1. a free-standing (001) film of 6 cation layers cut from monoclinic (P21/c) HfO2, 2×1 cell, bare, doped with 2 Sm for Hf and 1 O vacancy per 53 Å² cell, dopants in the outermost cation layer: r2SCAN on r2SCAN+rVV10 geometries (remark: not checked against measurements; includes a lasting rearrangement of the host) ΔE_sol for host + bixbyite Sm2O3 → Sm-doped host + monoclinic HfO2 -0.438 eV per Sm, ΔE_vac(doped) − ΔE_vac(undoped) with ΔE_vac taken as dopant-side face minus far face -1.39 eV